DFT results

According to DFT-HSE06, the (Ge_Al + Ge_Al) complex in wurtzite aluminum nitride in #186 (charge -1, spin 1/2, about Cs symmetry, nucleus: Ge with 3 N at 2.02 to 2.04 Å, part of the defect, 2.81 Å from the atom with the most spin) (remark: this charge is never the stable one) has a germanium-73 quadrupole coupling constant (QCC) of 46.6 MHz, an EFG asymmetry parameter η of 0.48, an atomic spin population (Voronoi partitioning) of 0.094 electrons, a PAW-sphere s spin population of the atom of 0.026 electrons, a l = 1 component of the spin population in the atom's PAW sphere of 0.013 electrons and a Nd↑ − Nd↓ in the atom's PAW sphere of 0.008 electrons.